crystal & system & functional & remark & segregation energy from a substitutional site in bulk Rh (negative if bound) [eV] \\
\hline
Al in the symmetric tilt Σ3(112)/[1-10] GB of fcc Rh & lowest-energy interstitial site, one solute atom per 0.71 nm² & r2SCAN & this method missed its lab check & 1.48 \\